First-principles data

ordered Si0.5Ge0.5 (space group P6_3/mmc), +2.4% [11-20] uniaxial strain
functional: GGA-PBEsol
lowest optical phonon at the zone centre (negative if imaginary): 57.84 cm⁻¹

TiO2 (space group Fd-3m)
functional: HSE
computed band gap: 4.61 eV
experiment: TiO2 (phase not stated): band gap = 3.0 eV (bulk)